Within rev-vdW-DF2, the band of the symmetric Cu-C stretch of C bonded to three Cu and O (mixed with the motion of the slab's own bonds; skeletal bend at Cu bonded to C and 9 Cu; one mode per cell) at the reacting site after the step Mo(CO)6 → Mo(CO)5* + CO* on clean Cu(111) (slab model with a cell area of 0.9 nm²) (remark: the product may have lower forms) is found to have an average length of the bonds undergoing the stretching vibration of 2.027 Å.
A surface O atom (bonded to 2 Ru, and to Mo of the adsorbate; 0.5 Å above the adsorbate-free surface's top heavy atom) beside intact adsorbed Mo(C6H6)2 on Ru(0001) with one hcp-bound O atom per four top-layer Ru atoms (2×2 periodicity) (adsorbate coverage of 0.99 per nm²) was studied in r2SCAN ΔSCF on r2SCAN+rVV10 geometries (remark: its lab check passed, but had no case like this; partly dissociated, with a bond stretched by over 18%; at best metastable, as a reacted form is lower; a bond of the surface opens), where its E_B(O 1s) (E_F = 0, calibrated to one experimental line) equals 530.19 eV.
Within r2SCAN on PBEsol geometries, randomly placed Ir atoms on Ni sites in NiSi (Pnma) (3.1 per 100 lattice sites, or 6% of the Ni sites) is found to have an approx. Ni share of PDOS(E_F) of 77 %, an approx. Si share of PDOS(E_F) of 19 % and an approx. Ir share of PDOS(E_F) of 5 %.
Within PBEsol on HSE06 geometries, P on In's site next to Si on In's site in zinc-blende InP (F-43m) (charge +2, spin 1/2, about Cs symmetry) is found to have a total indium spin population of 0.12 electrons, a total phosphorus spin population of 0.83 electrons and a total silicon spin population of 0.05 electrons.
Within r2SCAN, Be on Nb's site in B-Nb2O5 (C2/c) (remark: this charge state isn't settled) is found to have a nearest-neighbour Be–O distance, charge state +3 of 1.58 Å, a Be dopant offset from the lattice site at q = +3 of 1.63 Å, a nearest-neighbour Be–O distance, charge state +2 of 1.53 Å, a Be dopant offset from the lattice site at q = +2 of 1.29 Å, a nearest-neighbour Be–O distance, charge state +1 of 1.56 Å and a Be dopant offset from the lattice site at q = +1 of 0.97 Å.
an Ag adatom on Rh(111) was studied in PBEsol, where its minimum adatom–Rh distance in the ground-state adsorption geometry equals 2.68 Å, its h_ad at the global-minimum site (zero at the clean surface's outermost atom) equals 2.17 Å, its Bader charge at the most stable site equals 0.12 e, its magnitude of the Hirshfeld atomic spin population N↑ − N↓ of the adatom at the minimum-energy site equals 0.00 μ_B and its ΔE(hcp − fcc) equals 0.028 eV.
Within DD-PBE0 on HSE06 geometries, the Ge(Al)-Mg(Al) complex in 2H-aluminium nitride (charge -1, spin 1/2, about C1 symmetry, nucleus: N with 3 Al at 1.87 to 1.89 Å and 1 Ge at 2.00 Å, 2.0 Å from the atom with the most spin) (remark: this charge is never the stable one) is found to have an a_iso(¹⁴N) of 70.7 MHz, a dipolar hyperfine coupling T of ¹⁴N (A∥ = A_iso + 2T) of 5.32 MHz, a ¹⁴N nuclear quadrupole coupling constant of 1.43 MHz and a Voronoi spin population of the atom of 0.127 electrons.
Within PBEsol ΔSCF on r2SCAN+rVV10 geometries, a C atom (bonded to 3 H and C; 2.3 Å above the adsorbate-free surface's top heavy atom) of intact adsorbed Hf(NEtMe)4 on amorphous Al₂O₃ surface with OH at an areal density of 7.2 nm⁻² (adsorbate coverage of 0.45 per nm²) (remark: its lab check passed, but had no case like this; one small patch, and a learned potential made the glass; the surface is metastable, as it has a lower form; at best metastable, as a reacted form is lower) is found to have a binding energy E_b of the carbon 1s level with respect to the vacuum level of the surface without adsorbates (calibrated to one measured line) of 289.64 eV.
An O atom (bonded to 2 In, 1 Ga and 1 Zn at 1.98 to 2.21 Å) in amorphous oxide with a metal composition of In:Ga:Zn = 2:3:1 (quenched sample no. 8, free of defects) was studied in HSE06 on r2SCAN geometries (remark: such values missed their lab check; a learned potential made the glass), where its C_Q (e²qQ/h) of ¹⁷O equals -2.78 MHz.
C on Si's site next to Hf on Si's site in α-quartz SiO2 (P3221) (in its lowest form at each charge) was studied in r2SCAN (remark: the supercell may bias an open shell's anisotropy; not checked against measurements), where its min eig(P_ij), elastic dipole tensor, q = +1, E_F − E_VBM = 0 (positive for expansion) equals 0.4 eV, its elastic dipole P_mid (intermediate eigenvalue, positive for outward expansion of the crystal), charge +1, E_F = VBM equals 2.3 eV and its maximum eigenvalue of the elastic dipole tensor P_ij for q = +1 and E_F = E_VBM (positive = expansive) equals 6.9 eV.
Within transition-state theory on r2SCAN+rVV10, the reaction H2O → OH* + H* (dissociative adsorption) on clean Ti(0001) (1.19 nm² simulation cell) (remark: this method missed its lab check on barriers; r2SCAN+rVV10's magnetism here may be an artefact) is found to have a lg(k/s⁻¹), adsorbed state → TS, at 100 °C of 11.2, a lg(k/s⁻¹), adsorbed state → TS, at 200 °C of 11.3, a lg(k/s⁻¹), adsorbed state → TS, at 300 °C of 11.4 and a lg(k/s⁻¹), adsorbed state → TS, at 400 °C of 11.5.
Within r2SCAN, an O atom (of a hydroxyl; neighbours Ga at 1.84 Å (which has 4 O), Ga at 1.89 Å (5 O); H at 1.027 Å; 1.03 Å from the defect) at interstitial H (charge +1; as a hydroxyl; nearest metals Ga at 2.3 Å, Ga at 2.5 Å, In at 2.8 Å, Ga at 2.8 Å and In at 3.3 Å) in amorphous In-Ga-O with In:Ga = 1:5 (remark: not checked against measurements; a learned potential made the glass; includes a lasting rearrangement of the glass; without the cell's charged background, about 0.2 eV higher per unit of positive charge; with the core hole its sign may differ) is found to have an O 1s XPS binding energy shift (initial-state approximation) referenced to the mean of all O sites in the defect-free film of 0.44 eV and a change in the atom's initial-state O 1s binding energy on introducing the defect of -0.14 eV.
An F atom (in C5HF6O2; bonded to C; F-C 1.32 Å; one of 2 alike) of reacted hexafluoroacetylacetone (enol) (split into C5HF6O2 (on Hf) and H (on O)) on fluorine-terminated m-HfO₂(001) with a bridging F density of 7.6 nm⁻² (adsorbate coverage of 0.95 per nm²) was studied in r2SCAN on r2SCAN+rVV10 geometries (remark: one of several forms of this termination; the surface is metastable, as it has a lower form; other products may be lower), where its net Bader charge of the fluorine atom in the ground state equals -0.65 e, its Bader charge of F with the core hole (hole charge included) equals 0.08 e, its Bader electron gain ΔN of the adsorbate in response to core ionization (overestimates the transferred charge) equals 0.09 and its range of initial-state F 1s core-level shifts among like atoms (max − min) equals 0.10 eV.
The band of the symmetric C-H stretch of CH3 bonded to Ga (mixed with the symmetric C-H stretch of CH3 bonded to Si; 2 modes per cell) at the reacting site after the step Ga(CH3)3(g) → Ga(CH3)2* + CH3* (at two bonded surface atoms (bare Si and bare Si)) on otherwise H-covered Si(110) (1.3 nm² cell) was studied in r2SCAN+rVV10 (remark: the product may have lower forms), where its average length of the bonds undergoing the stretching vibration equals 1.094 Å, its longitudinal interatomic force constant (Cartesian IFC) of the bond equals 30.2 eV/Å² and its share of the assigned vibration in the band equals 79 %.
Within r2SCAN, an NbOI2-type monolayer of NbOI2 (at +1% biaxial strain, uniform polarization reversal at fixed lattice) (remark: not checked against measurements) is found to have an E_b for polarization reversal of 54.33 meV per 8-atom cell.
a •N≡Si2Ga dangling bond with an added F, near the interface of Si₃N₄ on polar-face Al₀.₂₅Ga₀.₇₅N (a-Si₃N₄, 1.3 Å from interface 1 on metal-polar Al₀.₂₅Ga₀.₇₅N(0001)) was studied in HSE06 (remark: one site in one model; the passivant doesn't stay bonded at the defect; the defect moves or rebonds away from this site), where its integrated spin density in charge state -2 equals 0.00 μ_B, its d_min of the F atom (bond to Al, q = -2) equals 1.929 Å and its q_IAO(F), charge state -2 equals -0.52 e.